Calculations on Sc2ZrC4 (P4/mmm) (spin-orbit: if heavy) with r2SCAN yield a logarithmic average phonon frequency ω_log of 39.0 meV, a clean-limit λL (r2SCAN, SOC-corrected where applicable) of 52 nm, a clean-limit coherence length (r2SCAN, with any SOC correction) of 628 nm and a λ⟨ω²⟩ (r2SCAN, with any SOC correction) of 1132 meV².